Simulation summary

r2SCAN+rVV10 with HSE06 band edges predicts that F-43m YPtSb(110) on P63/mmc LaSeF(10-12) has a valence band step from LaSeF to YPtSb of 1.89 eV and a conduction band step from LaSeF to YPtSb of 0.09 eV.